Calculated properties

(112̄0)-oriented rhombohedral ZnK₄P₂ surface (R3̄m, no. 166), 8.5 Å thick; LAK (remark: doubtful: it includes the strain energy of another functional's geometry); E_surf: 0.37 J m-2
(100)-oriented orthorhombic lithium metagermanate surface (Cmc2₁, no. 36), 14.4 Å thick; DFT-PBEsol; E_surf: 0.59 J m-2
(101)-oriented tetragonal Ni₂BaAs₂ surface (I4/mmm, no. 139), 7.7 Å thick; PET-OMat-S (machine-learned potential); E_surf: 0.49 J m-2
wurtzite ZnO (P63mc), (11-20) surface, 4.9 Å film; MACE-MPA-0+D3(BJ) (machine-learned potential); E_surf: 1.27 J m-2
(110)-oriented cubic AlZnPd surface (F4̄3m, no. 216), 10.4 Å thick; DFT-PBEsol; E_surf: 1.20 J m-2
(100)-oriented orthorhombic titanium monosilicide surface (Cmmm, no. 65), 9.0 Å thick; DFT-PBE (remark: doubtful: it includes the strain energy of another functional's geometry); E_surf: 1.46 J m-2
(110)-oriented bct indium surface, 19.5 Å thick; MACE-MPA-0 (machine-learned potential) (remark: doubtful); E_surf: 0.36 J m-2 [measured: In (I4/mmm): mean surface energy = 0.63 J/m² (generally measured just below melting point)]
CoFe (Cmmm), (100) surface, 4.2 Å film; PET-OMat-S (machine-learned potential); E_surf: 2.69 J m-2
NaI (Fm-3m), (110) surface, 4.5 Å film; DFT-r2SCAN; E_surf: 0.20 J m-2
(001)-oriented orthorhombic ferrous sulfide surface (Pnma, no. 62), 5.6 Å thick; optB86b-vdW (remark: doubtful: it includes the strain energy of another functional's geometry); E_surf: 0.71 J m-2
ScZrGa2 (Pmmm), (110) surface, 4.8 Å film; DFT-PBE (remark: doubtful: it includes the strain energy of another functional's geometry); E_surf: 1.29 J m-2
(101̄0)-oriented ε-tantalum mononitride surface (P6̄2m, no. 189), 12.1 Å thick; DFT-PBE; E_surf: 2.67 J m-2